Simulation summary

H-passivated Si(001)-(2×1) with −3.0% biaxial in-plane strain, neutral Te atom on Si's site, in-plane supercell area 2.22 nm² by RPBE//r2SCAN+rVV10 (remark: r2SCAN+rVV10 missed its lab check) -> segregation energy from the ninth atomic layer to the top atomic layer, with that site's H gone to the gas as ½ H2 (negative if favourable) -1.66 eV